{"formula": "hexagonal wurtzite Zn0.67Mg0.33O with 8.33% anion-site S doping", "case": "unstressed, one Zn32Mg16O44S4 SQS, +P to −P along the lowest unconstrained path located, 48 f.u. switched", "xc": "GGA-PBEsol", "remark": "not checked against measurements", "switching barrier [meV per formula unit]": 52.6}
{"formula": "O vacancy with added N near the amorphous Al2O3/amorphous InGaZnO4 interface", "case": "0.7 Å deep in a-InGaZnO4, measured from interface 2", "xc": "HISS", "remark": "one site in one model; a metastable level in HSE06; the passivant doesn't stay bonded at the defect; includes a wider rearrangement of the stack; an unsure charge correction; its depth differs with its charge; the same calculation in HSE06 missed its lab check", "transition level above valence band of amorphous InGaZnO4 (+5/+4) [eV]": 2.23}
{"formula": "InGaZnO4 in the amorphous phase", "case": "O atom (neighbours Ga at 1.87 Å (which has 5 O), In at 1.99 Å (5 O), In at 2.17 Å (6 O); 2.56 Å from the defect) at an O vacancy (charge +2; the missing O was bonded to 2 In and 2 Ga; nearest metals In at 2.2 Å, Ga at 2.3 Å, Ga at 2.4 Å, In at 2.7 Å and Ga at 3.3 Å)", "xc": "LAK with a full core hole on r2SCAN geometries", "remark": "such values missed their lab check; a learned potential made the glass", "shift of the onset of the O K-edge absorption (relative to the same atom without the defect) [eV]": -0.92, "shift of the centroid of the O K-edge absorption (relative to the same atom without the defect) [eV]": -0.11}
{"formula": "amorphous In-Zn oxide (In:Zn = 1:3)", "case": "Zn atom (with a share of the trapped electrons; neighbours O at 2.01, 2.02 and 2.04 Å; nearest metal Zn at 2.45 Å; 3.51 Å from the defect) at interstitial H (charge -1; as a hydroxyl; nearest metals Zn at 2.5 Å, Zn at 2.6 Å, Zn at 2.7 Å, Zn at 2.7 Å and Zn at 2.8 Å)", "xc": "r2SCAN ΔSCF", "remark": "not checked against measurements; a learned potential made the glass; it may ionize in a larger cell; metals trap two of the electrons, and in HSE06 such forms are almost never as stable as charge +1; includes a lasting rearrangement of the glass; without the cell's charged background, about 0.2 eV higher per unit of positive charge", "core-level Zn 2p binding-energy shift (relative to its element's mean in the defect-free film) [eV]": 0.19}